Compound & Symmetry & Theory & Result \\
\hline
ZnCd2Te2Se & Cmc2_1 & r2SCAN+rVV10 and r2SCAN & highest longitudinal piezoelectric constant e 0.17 C/m²; maximum d33 over all directions 3.3 pC/N; maximum shear piezoelectric coefficient d 5.6 pC/N; abs(dh) 0.3 pC/N; maximum longitudinal piezoelectric voltage coefficient 35.5 mV m/N; largest electromechanical coupling k_t² 0.4 % \\
BiKP2S6 & P2_1 & DFT (r2SCAN) & P–S nearest-neighbor distance 1.97 Å; Bi–S nearest-neighbor distance 2.73 Å; K–S nearest-neighbor distance 3.24 Å \\